{"formula": "m-ZrO2", "case": "F–Cl complex (F_i–Cl_O), lowest-energy configuration for each charge state", "xc": "r2SCAN", "remark": "not checked against measurements", "relaxation volume for q = +2, E_F at the VBM [Å³]": 19.8, "ΔV_rel (q = +2, E_F = E_C) [Å³]": 20.0, "∂E^f/∂ε_biax, (001) plane, tensile ε > 0, q = +2, E_F = VBM [meV/%]": -3, "strain derivative of the defect formation energy under uniaxial tension along [100], charge state +2, Fermi level at the VBM [meV/%]": -83}